{"formula": "orthorhombic CsSi(001) surface", "sg": "No. 63", "case": "d_slab = 5.8 Å", "xc": "PBEsol", "average nearest-neighbor distance [Å]": 2.902, "z_max − z_min of the slab's atomic positions [Å]": 5.341, "shortest interatomic contact [Å]": 2.213}
{"formula": "Ru", "case": "thin (0001)-oriented layer, thickness ≈ 13 Å", "xc": "r2SCAN", "vacuum work function [eV]": 5.03}